Q: What does r²SCAN give for an In atom (neighbours O at 2.11, 2.12, 2.12, 2.20, 2.26 and 2.34 Å; nearest metal In at 3.16 Å; 4.02 Å from the defect) at an O vacancy holding two H (charge +1; as one H on metal and a hydroxyl; the missing O was bonded to 1 In and 2 Ga; nearest metals Ga at 2.0 Å, Ga at 2.2 Å, In at 2.3 Å, Zn at 2.9 Å and Zn at 3.0 Å) in amorphous InGaZnO$_4$ (a-InGaZnO$_4$) (remark: not checked against measurements; a learned potential made the glass; it may ionize in a larger cell; this method's Ga and In couplings were 30 to 70% too small in two measured radicals; the isotropic part lacks core polarization; this form is never the stable one in HSE06)?
A: The Fermi contact term for ¹¹⁵In is 162 MHz, the ¹¹⁵In A-tensor principal value (smallest by absolute value) is 160 MHz, the A$_{mid}$(¹¹⁵In) (hyperfine principal value of intermediate magnitude) is 160 MHz and the principal value of A(¹¹⁵In) with the largest magnitude is 165 MHz.